## rhombohedral BaThAt$_{6}$ (space group R-3, No. 148), temperature: 300
Boltzmann equation in r²SCAN results
mean fractional phonon linewidth at room temperature from r²SCAN Boltzmann transport calculations: 12.1 %